Computed values

Crystal & Space group & System & Theory & Remark & Result & experimental value \\
\hline
4H-Ge & - & - & r2SCAN & - & density 5.29 g/cm³; energy above competing phases 8 meV/atom; cohesive energy 3.87 eV/atom & Ge (Fd-3m): cohesive energy = 3.9 eV per atom (sublimation energy); Ge (α, Fd-3m): density = 5.32 g/cm³ \\
V2Tc8Mn6Ru8AlSi7 & Fm-3m, cubic & - & r2SCAN & - & net moment 0.0 μB/atom & - \\
Nb4Fe5Ge3 & Amm2, orthorhombic & - & r2SCAN & the magnetic order is undecided & largest atomic moment 2.52 μB; magnetisation 0.16 T; size of the spin polarisation at Fermi level 18 %; lead of parallel spins over the best other order -2.3 meV per magnetic atom & - \\
CuCo2S4 & Fd-3m, cubic & - & r2SCAN & - & energy of formation -0.5 eV/atom & - \\
BaY2TiO6 & Pc, monoclinic & - & r2SCAN & - & density 5.63 g/cm³; energy above competing phases 95 meV/atom; cohesive energy 6.75 eV/atom & - \\
ZnGa2TiO6 & R-3m, rhombohedral & - & r2SCAN & - & energy of formation -2.2 eV/atom & - \\
LiCo2MoN4 & I-42m, tetragonal & - & r2SCAN & - & energy of formation -0.2 eV/atom & - \\
CuTiSe2 & R3m, rhombohedral & no spin & r2SCAN & - & volume 19 Å³/atom & - \\